DFT results

r²SCAN gives Ba3ScIr2O9 (space group No. 164) a Curie temperature (Tc) of 340 K, a molecular-field ordering temperature of 690 K, a Curie–Weiss temperature of 690 K and a spin-wave bandwidth of 600 meV. r2SCAN+U shifted to the HSE06 gap gives CrUMoO6 (space group No. 163) a zero-frequency electronic refractive index of 2.49, an ε_inf of 6.21, a n(589 nm) of 2.91, a long-wavelength birefringence of 0.199, a refractive-index anisotropy at 589 nm of 0.264 and an absorption threshold for vertical transitions at α = 1 μm⁻¹ of 1.87 eV.